| Compound | System | Theory | Remark | Result |
|---|---|---|---|---|
| nitrogen vacancy near the HfO₂/GaN(0001) interface | interface 1 (HfO₂ on Ga-polar GaN(0001)), 1.5 Å into the GaN | HISS | one site in one model; the defect moves or rebonds away from this site; includes a wider rearrangement of the stack; the same calculation in HSE06 missed its lab check | thermodynamic charge-state transition energy (+3/+1) from the valence band top of GaN 1.97 eV |
| N_O near the SiO₂/GaN heterointerface on the polar faces | N-face (000-1) GaN/a-SiO₂ interface 2, site 6.0 Å into the SiO₂, bonded to 2 Si | HISS | one site in one model; a metastable level in HSE06; includes a wider rearrangement of the stack; not converged with the cell's size; the same calculation in HSE06 missed its lab check | thermodynamic charge-state transition energy (+2/+1) from the valence band top of GaN 2.27 eV |
| Si on Ga's site with added H near the interface of Al2O3 on GaN(0001) | interface 1 (Al₂O₃ on Ga-polar GaN(0001)), 0.9 Å into the GaN | HISS | one site in one model; the passivant doesn't stay bonded at the defect; the same calculation in HSE06 missed its lab check | thermodynamic charge-state transition energy (+2/0) from the valence band top of GaN 3.05 eV |
| nitrogen dangling bond with three Ga neighbours plus an added F atom, near the interface of Si₃N₄ grown on the polar faces of GaN | interface 2 (Si₃N₄ on N-polar GaN(000-1)), 1.0 Å into the GaN | DFT-r2SCAN | one site in one model; a lower structure may be missing; the passivant doesn't stay bonded at the defect; the defect moves or rebonds away from this site; a nearby site is lower; a lower state of another sort isn't counted; its depth differs with its charge; the same calculation in HSE06 missed its lab check | thermodynamic charge-state transition energy (0/-1) from the valence band top of GaN 0.26 eV |
| vacancy on the Ga site near the interface of Al₂SiO₅ and GaN (0001) | 4.1 Å into the GaN from interface 2 (N-face (000-1) GaN against Al₂SiO₅), site bonded to 4 N | HISS | one site in one model; a metastable level in HSE06; the same calculation in HSE06 missed its lab check | thermodynamic charge-state transition energy (+1/0) from the valence band top of GaN 1.38 eV |
| Ga vacancy with added 3 H near the interface of pseudomorphic Al0.25Ga0.75N on GaN(0001) | 4.2 Å into the Al0.25Ga0.75N from interface 1, the Ga face, (0001), of GaN against Al0.25Ga0.75N | HISS | one site in one model; the same calculation in HSE06 missed its lab check | thermodynamic charge-state transition energy (+1/0) from the valence band top of GaN 0.98 eV |
| interstitial H near the interface of pseudomorphic Al0.5Ga0.5N on GaN(0001) | 0.1 Å into the Al0.5Ga0.5N from interface 2, the N face, (000-1), of GaN against Al0.5Ga0.5N, bonded to 1 Ga + 1 N at charge +1, bonded to 2 Al + 1 Ga at charge -1 | DFT-r2SCAN | one site in one model; a metastable level in HSE06; the same calculation in HSE06 missed its lab check | thermodynamic charge-state transition energy (0/-1) from the valence band top of GaN 1.27 eV |